| crystal | space group | theory | remark | electron effective mass [electron masses] |
|---|---|---|---|---|
| Be2TeO | Cm | HLE17 | - | 0.84 |
| CdTiN2 | R-3m | WC | - | 1.15 |
| AuAlS2 | I-42d | LDA | - | 0.16 |
| K2NaIBr2 | Immm | r2SCAN | - | 0.36 |
| Na3Ba2CaP2Sb | Amm2 | r2SCAN+D4 | - | 0.41 |
| CAsO3 | R-3m | rVV10 | - | 0.32 |
| Al3P2As | Cm | r2SCAN | doubtful | 0.32 |
| YSc2In3N6 | P3m1 | r2SCAN | - | 0.56 |
| LiBeP | P4/nmm | LDA | - | 0.33 |
| GaAlSe3 | R3c | r2SCAN | - | 0.08 |
| CsHSe | Ama2 | LDA | - | 0.30 |
| GaAl5Sb5As | Cm | optB88-vdW | - | 0.08 |
| ZnGa4P4S | R3m | HLE16 | - | 0.22 |
| KMgBiBr6 | P312 | LDA | - | 0.73 |
| ZnN2F2 | C2/m | HSE06+D3(BJ) | - | 0.76 |
| GaAl2B2As5 | R3m | r2SCAN+D3(BJ)-ATM+SOC | - | 0.12 |